DFT results

- bare Mo(110), reaction [C4H9S]* + AlCl3 → Cl* + [C4H9S]AlCl2* at a full inhibitor layer of butanethiol (bound by BuSH → C4H9S* + ½ H2; 5.9 per nm²), less one molecule per cell,, 1.54 nm² cell: r2SCAN+rVV10 Bader charge of the reacting Mo atom at the transition state 0.16 e, Bader charge of the reacting S atom at the transition state -0.67 e, Bader charge of the reacting Al atom at the transition state 1.62 e, Bader charge of the reacting Cl atom at the transition state -0.79 e
- amorphous TiO2 with 4.1 OH per nm², carrying the product of Mo(C6H6)2 → Mo(C6H6)* + C6H6, reaction Mo(C6H6)* + H2 → Mo(H2)* + C6H6 (with the co-reactant's H-H bond parted), 1.46 nm² cell: r2SCAN+rVV10 (remark: one patch of a glass that a learned potential made; the precursor's own reaction is doubtful) Bader charge of the reacting Mo atom at the transition state 1.51 e